Calculations on a gain peak (mostly the O-H stretch of OH bonded to Hf and Si) in the infrared difference spectrum (after less before, reacting groups only, field normal to the surface, 20 cm-1 line width) of the step O-Hf(OMe)3* + H2O → O-Hf(OH)(OMe)2* + MeOH (earlier: Hf(OMe)4 monomer binds at O-H and loses OMe as MeOH) on α-cristobalite SiO2(101) surface with 4.9 single silanol groups per nm² (cell covering 1.6 square nanometres) with r²SCAN+rVV10 (remark: not checked against measurements; the product may have lower forms) yield a per-cell gain in infrared absorption intensity, given as that of one equally tall line of 7.2 km/mol. With r²SCAN+rVV10, we obtain for a gain peak (mostly the Si-H stretch of SiH bonded to three Si) in the infrared difference spectrum (after less before, reacting groups only, field normal to the surface, 20 cm-1 line width) of the step O-H* + O-MoO2Cl* → (O)2MoO2* + HCl (earlier: MoO2Cl2 binds at O-H and loses Cl as HCl) on Si(100)-(2×1), with one OH and one H on each dimer, and every OH on the same side of the row (1.2 nm² cell) (remark: not checked against measurements; the product may have lower forms) a per-cell gain in infrared absorption intensity, given as that of one equally tall line of 19 km/mol. With r²SCAN+rVV10, we obtain for a gain peak (mostly the O-H stretch of weakly hydrogen-bonded OH bonded to three La) in the infrared difference spectrum (after less before, reacting groups only, field normal to the surface, 20 cm-1 line width) of the step O-H* + O-HfCl3* → (O)2HfCl2* + HCl (earlier: HfCl4 binds at O-H and loses Cl as HCl) on hydroxylated hexagonal La2O3(0001), with 10.0 OH per nm² (1.2 nm² cell) (remark: not checked against measurements; one of several forms of this termination; the product may have lower forms) a per-cell gain in infrared absorption intensity, given as that of one equally tall line of 17 km/mol. Calculations on a gain peak (mostly the C-O stretch of CO bonded to Ru) in the infrared difference spectrum (after less before, reacting groups only, field normal to the surface, 20 cm-1 line width) of the step W(CO)5* → W(CO)4* + CO* (earlier: W(CO)6 dissociates at its bond to CO) on bare Ru(0001) (1.0 nm² cell) with r²SCAN+rVV10 (remark: not checked against measurements; the product may have lower forms) yield a per-cell gain in infrared absorption intensity, given as that of one equally tall line of 1.1 km/mol. With r²SCAN+rVV10, we obtain for a gain peak (mostly the bend of OH bonded to three Al; the highest in wavenumber of 3 such) in the infrared difference spectrum (after less before, reacting groups only, field normal to the surface, 20 cm-1 line width) of the step O-H* + HfCl4 → O-HfCl3* + HCl on hydroxylated (1-102) surface of α-Al2O3 at OH coverages of 4.1 nm⁻² (terminal) and 4.1 nm⁻² (bridging) (cell covering 1.2 square nanometres) (remark: not checked against measurements; the product may have lower forms) a per-cell gain in infrared absorption intensity, given as that of one equally tall line of 17 km/mol. With r²SCAN+rVV10, we obtain for a gain peak (mostly the wag of CH2 bonded to C and three Mo) in the infrared difference spectrum (after less before, reacting groups only, field normal to the surface, 20 cm-1 line width) of the step ZnEt2 → ZnEt* + Et* on clean Mo(110) surface (cell covering 1.1 square nanometres) (remark: not checked against measurements; the product may have lower forms) a per-cell gain in infrared absorption intensity, given as that of one equally tall line of 1.5 km/mol. Calculations on a gain peak (mostly the antisymmetric C-H stretch of CH2 bonded to C and O) in the infrared difference spectrum (after less before, reacting groups only, field normal to the surface, 20 cm-1 line width) of the step O-H* + Si(OEt)4 → O-Si(OEt)3* + EtOH on amorphous InGaZnO4 with 6.9 OH per nm² (1.2 nm² cell) with r²SCAN+rVV10 (remark: not checked against measurements; one small patch, and a learned potential made the glass; the product may have lower forms) yield a per-cell gain in infrared absorption intensity, given as that of one equally tall line of 10 km/mol. With r²SCAN+rVV10, we obtain for a gain peak (mostly the C-H stretch of CH3 bonded to N; the higher in wavenumber of 2 such) in the infrared difference spectrum (after less before, reacting groups only, field normal to the surface, 20 cm-1 line width) of the step SiMe3(NMe2) → SiMe3* + NMe2* on clean W(110) surface (cell covering 1.1 square nanometres) (remark: not checked against measurements; the product may have lower forms) a per-cell gain in infrared absorption intensity, given as that of one equally tall line of 55 km/mol. With r²SCAN+rVV10, we obtain for a gain peak (mostly the O-H stretch of weakly hydrogen-bonded OH bonded to two Hf; the lower in wavenumber of 2 such) in the infrared difference spectrum (after less before, reacting groups only, field normal to the surface, 20 cm-1 line width) of the step O-H* + (O)2HfCl2* → (O)3HfCl* + HCl (earlier: HfCl4 binds at O-H and loses Cl as HCl, then the grafted group loses Cl as HCl to another O-H; one surface proton had also moved) on hydroxylated monoclinic HfO2(001), with 7.6 bridging OH per nm² (1.1 nm² cell) (remark: not checked against measurements; the product may have lower forms) a per-cell gain in infrared absorption intensity, given as that of one equally tall line of 8.2 km/mol. With r²SCAN+rVV10, we obtain for a gain peak (mostly the C-H stretch of CH bonded to two C and Ru; the lower in wavenumber of 2 such) in the infrared difference spectrum (after less before, reacting groups only, field normal to the surface, 20 cm-1 line width) of the step Ru(EtCp)2 → C14H17Ru* + H* (Ru(EtCp)2 dissociates at a C-H bond of an ethyl's CH3) on (2×2)-O/Ir(111), 0.25 ML in fcc hollow sites (cell covering 1.0 square nanometres) (remark: not checked against measurements; the product may have lower forms) a per-cell gain in infrared absorption intensity, given as that of one equally tall line of 1.8 km/mol. With r²SCAN+rVV10, we obtain for a gain peak (mostly the C-H stretch of CH2 bonded to C and N; the lower in wavenumber of 2 such) in the infrared difference spectrum (after less before, reacting groups only, field normal to the surface, 20 cm-1 line width) of the step Ge-H* + Hf(NEtMe)4 → Ge-NEtMe* + HfH(NEtMe)3 on Ge(100)-(2×1), with one H on each dimer atom (1.3 nm² cell) (remark: not checked against measurements; the product may have lower forms) a per-cell gain in infrared absorption intensity, given as that of one equally tall line of 1.2 km/mol. Calculations on a gain peak (mostly the wag of CH2 bonded to two C) in the infrared difference spectrum (after less before, reacting groups only, field normal to the surface, 20 cm-1 line width) of the step N-H* + Si(nPr)(OMe)3 → N-Si(nPr)(OMe)2* + MeOH on NH2/NH-terminated β-Si3N4(0001) (6.0 NH2 nm⁻², 6.0 NH nm⁻²) (cell covering 1.5 square nanometres) with r²SCAN+rVV10 (remark: not checked against measurements; the product may have lower forms) yield a per-cell gain in infrared absorption intensity, given as that of one equally tall line of 2.1 km/mol.